First-principles data

When V7Co [I4/mmm] is calculated with DFT-HSE06, the computed VBM–CBM gap is 0.0 eV.
When SrSi4O9 [P-6c2, no. 188] is calculated with M05-2X, the computed VBM–CBM gap is 9.3 eV.
When rutile HfO2 [P42/mnm] is calculated with PBE0, the computed VBM–CBM gap is 6.4 eV. Experimentally, HfO2 (amorphous) has a band gap of 5.7 eV (electron energy loss spectroscopy).
When Cu3Li [Pm-3m, no. 221] is calculated with WC, the computed VBM–CBM gap is 0.0 eV.
We ran DFT-PBEsol on Mn3STe2 [Imm2, no. 44] (remark: not the ground state) and found that its computed VBM–CBM gap is 0.0 eV.
We ran DFT-HSE06 on Sn2TiSSe5 [P3m1] and found that its computed VBM–CBM gap is 1.0 eV.
When Ta4Ir5Bi5 [I-4, no. 82] is calculated with DFT-HSE06, the computed VBM–CBM gap is 1.2 eV.
We ran DFT-HSE06 on Cd3Zn3SSe5 [Cm, no. 8] and found that its computed VBM–CBM gap is 2.0 eV.
We ran DFT-r2SCAN on Na2PbMnP2O8 [P-3m1, no. 164] and found that its computed VBM–CBM gap is 3.4 eV.
When AgAuIn2S4 [P2221, no. 17] is calculated with DFT-HSE06, the computed VBM–CBM gap is 0.8 eV.
We ran DFT-PBEsol on Ga3PAs2 [I-4m2, no. 119] and found that its computed VBM–CBM gap is 0.8 eV.
When KAlSe2 [I-42d, no. 122] (pressure: 4 GPa) is calculated with MN15, the computed VBM–CBM gap is 5.1 eV.
We ran DFT-HSE06 on WC-type ZrSe and found that its computed VBM–CBM gap is 0.0 eV.
We ran DFT-r2SCAN on HfSn2TiS8 [C2/m, no. 12] (+3.6% equibiaxial strain in (001)) and found that its computed VBM–CBM gap is 0.2 eV.
We ran PBE0 on MgHgCd2Te4 [R3m, no. 160] and found that its computed VBM–CBM gap is 1.7 eV.
We ran DD-RSH-CAM on AlPTe2Se2 [P1, no. 1] and found that its computed VBM–CBM gap is 1.6 eV.